{"formula": "Hg3TeSe2", "sg": "Cc, no. 9", "xc": "r²SCAN+rVV10", "states at the Fermi level per eV per atom of its element (Hg 5d)": 0.001, "states at the Fermi level per eV per atom of its element (Te 5s)": 0.00, "states at the Fermi level per eV per atom of its element (Te 5p)": 0.013, "states at the Fermi level per eV per atom of its element (Se 4p)": 0.010}
{"formula": "Sc6SbAs3S2", "sg": "C2/m, no. 12", "xc": "r2SCAN meta-GGA", "states at the Fermi level per eV per atom of its element (Sc 3d)": 0.52, "states at the Fermi level per eV per atom of its element (Sb 5s)": 0.002, "states at the Fermi level per eV per atom of its element (Sb 5p)": 0.10, "states at the Fermi level per eV per atom of its element (As 4s)": 0.002, "states at the Fermi level per eV per atom of its element (As 4p)": 0.066, "states at the Fermi level per eV per atom of its element (S 3p)": 0.050}
{"formula": "AgMnF5", "sg": "P-1, no. 2", "xc": "r²SCAN+U", "states at the Fermi level per eV per atom of its element (Ag 4d)": 0.91, "states at the Fermi level per eV per atom of its element (Mn 3d)": 0.16, "states at the Fermi level per eV per atom of its element (F 2p)": 0.078}
{"formula": "LaCuGeN", "sg": "P4/nmm, no. 129", "xc": "r2SCAN meta-GGA", "states at the Fermi level per eV per atom of its element (La 5d)": 0.23, "states at the Fermi level per eV per atom of its element (La 4f)": 0.061, "states at the Fermi level per eV per atom of its element (Cu 3d)": 0.10, "states at the Fermi level per eV per atom of its element (Ge 4s)": 0.031, "states at the Fermi level per eV per atom of its element (Ge 4p)": 0.27, "states at the Fermi level per eV per atom of its element (N 2p)": 0.080}
{"formula": "Hf5Co2Au", "sg": "I4/mcm, no. 140", "xc": "r2SCAN meta-GGA", "states at the Fermi level per eV per atom of its element (Hf 5d)": 0.80, "states at the Fermi level per eV per atom of its element (Co 3d)": 0.73, "states at the Fermi level per eV per atom of its element (Au 5d)": 0.074}
{"formula": "BaCoGe", "sg": "P4/nmm, no. 129", "xc": "r²SCAN+rVV10", "states at the Fermi level per eV per atom of its element (Ba 5d)": 0.61, "states at the Fermi level per eV per atom of its element (Co 3d)": 0.41, "states at the Fermi level per eV per atom of its element (Ge 4s)": 0.015, "states at the Fermi level per eV per atom of its element (Ge 4p)": 0.22}
{"formula": "Mg3Rh4B2", "sg": "P2/m, no. 10", "xc": "r2SCAN meta-GGA", "states at the Fermi level per eV per atom of its element (Rh 4d)": 0.41, "states at the Fermi level per eV per atom of its element (B 2p)": 0.17}
{"formula": "Ba6MgIn3", "sg": "P21/m, no. 11", "xc": "r2SCAN meta-GGA", "states at the Fermi level per eV per atom of its element (Ba 5d)": 0.63, "states at the Fermi level per eV per atom of its element (In 5s)": 0.027, "states at the Fermi level per eV per atom of its element (In 5p)": 0.83}
{"formula": "Cs3CaNp3S8", "sg": "R-3m, no. 166", "xc": "r²SCAN+rVV10", "states at the Fermi level per eV per atom of its element (Ca 3d)": 0.017, "states at the Fermi level per eV per atom of its element (Np 6d)": 0.066, "states at the Fermi level per eV per atom of its element (Np 5f)": 1.16, "states at the Fermi level per eV per atom of its element (S 3p)": 0.030}
{"formula": "Rh3Ga", "sg": "Pmmn, no. 59", "xc": "r2SCAN meta-GGA", "states at the Fermi level per eV per atom of its element (Rh 4d)": 0.97, "states at the Fermi level per eV per atom of its element (Ga 4s)": 0.032, "states at the Fermi level per eV per atom of its element (Ga 4p)": 0.14}
{"formula": "VMoC", "sg": "P3m1, no. 156", "xc": "r2SCAN meta-GGA", "states at the Fermi level per eV per atom of its element (V 3d)": 0.77, "states at the Fermi level per eV per atom of its element (Mo 4d)": 0.57, "states at the Fermi level per eV per atom of its element (C 2p)": 0.049}
{"formula": "B1 TbSb", "xc": "r²SCAN+rVV10", "states at the Fermi level per eV per atom of its element (Tb 5d)": 0.13, "states at the Fermi level per eV per atom of its element (Sb 5s)": 0.00, "states at the Fermi level per eV per atom of its element (Sb 5p)": 0.093}